DFT results

With r²SCAN, we obtain for TaVB (space group No. 62) an average interband ε₂ between 800 and 2500 nm of 41.
With r²SCAN, we obtain for Ti$_2$WRu (space group No. 123) an average interband ε₂ between 800 and 2500 nm of 28.
Calculations on Cu$_3$Ag (space group No. 12) with r²SCAN yield an average interband ε₂ between 800 and 2500 nm of 19.
Calculations on SrNi$_2$Sn (space group No. 166) with r²SCAN yield an average interband ε₂ between 800 and 2500 nm of 7.4.
With r²SCAN, we obtain for ScTaPd$_6$ (space group No. 123) an average interband ε₂ between 800 and 2500 nm of 19.
Calculations on LiSrMgSn$_2$ (space group No. 119) with r²SCAN yield an average interband ε₂ between 800 and 2500 nm of 6.8.
Calculations on Co$_2$NiInC (space group No. 123) with r²SCAN yield an average interband ε₂ between 800 and 2500 nm of 23.
Calculations on Ta2V3Cr (space group R-3m) with r²SCAN yield an average interband ε₂ between 800 and 2500 nm of 40.
Calculations on Ta$_5$Ir$_4$Au (space group No. 123) with r²SCAN yield an average interband ε₂ between 800 and 2500 nm of 27.
With r²SCAN, we obtain for Fe$_2$WAl (space group No. 123) an average interband ε₂ between 800 and 2500 nm of 37.
With r²SCAN, we obtain for TiTaRhIr (space group No. 119) an average interband ε₂ between 800 and 2500 nm of 23.
Calculations on TaRu (space group Pmma) with r²SCAN yield an average interband ε₂ between 800 and 2500 nm of 38.
With r²SCAN, we obtain for NbNiRuIr (space group No. 47) an average interband ε₂ between 800 and 2500 nm of 39.
With r²SCAN, we obtain for Y$_2$ZnC (space group No. 194) an average interband ε₂ between 800 and 2500 nm of 26.
With r²SCAN, we obtain for SrAu6Ga2 (space group C2/m) an average interband ε₂ between 800 and 2500 nm of 44.
With r²SCAN, we obtain for FeNi6Ag (space group P4/mmm) an average interband ε₂ between 800 and 2500 nm of 40.
With r²SCAN, we obtain for CuPSe$_2$ (space group No. 62) an average interband ε₂ between 800 and 2500 nm of 5.5.
Calculations on ThMg$_3$Rh$_4$ (space group No. 166) with r²SCAN yield an average interband ε₂ between 800 and 2500 nm of 31.
With r²SCAN, we obtain for Sr$_2$GaAl$_7$ (space group No. 115) an average interband ε₂ between 800 and 2500 nm of 20.
Calculations on Mn$_2$WAl (space group No. 123) with r²SCAN yield an average interband ε₂ between 800 and 2500 nm of 48.
With r²SCAN, we obtain for MgZr$_5$Ni$_6$ (space group No. 71) an average interband ε₂ between 800 and 2500 nm of 41.
Calculations on BaPtCu (space group No. 187) with r²SCAN yield an average interband ε₂ between 800 and 2500 nm of 8.2.
Calculations on Hf$_3$Cu$_2$Al$_4$ (space group No. 12) with r²SCAN yield an average interband ε₂ between 800 and 2500 nm of 27.
With r²SCAN, we obtain for Hf5Ga3B (space group P63/mcm) an average interband ε₂ between 800 and 2500 nm of 34.
With r²SCAN, we obtain for CaScNi$_2$Ge$_2$ (space group No. 164) an average interband ε₂ between 800 and 2500 nm of 17.
With r²SCAN, we obtain for TaRhSi (space group No. 11) an average interband ε₂ between 800 and 2500 nm of 27.
Calculations on Sc$_6$As$_2$PTe$_3$ (space group No. 12) with r²SCAN yield an average interband ε₂ between 800 and 2500 nm of 5.7.
Calculations on SrNb$_6$Sn$_6$ (space group No. 191) with r²SCAN yield an average interband ε₂ between 800 and 2500 nm of 39.
Calculations on Sr$_2$PdAl$_6$ (space group No. 164) with r²SCAN yield an average interband ε₂ between 800 and 2500 nm of 47.
With r²SCAN, we obtain for SmNiGe3 (space group Cmmm) an average interband ε₂ between 800 and 2500 nm of 26.
Calculations on Ca7Bi3O2 (space group Cmmm) with r2SCAN+rVV10 yield an average interband ε₂ between 800 and 2500 nm of 6.6.
With r²SCAN, we obtain for TiNi$_2$Ru (space group No. 123) an average interband ε₂ between 800 and 2500 nm of 37.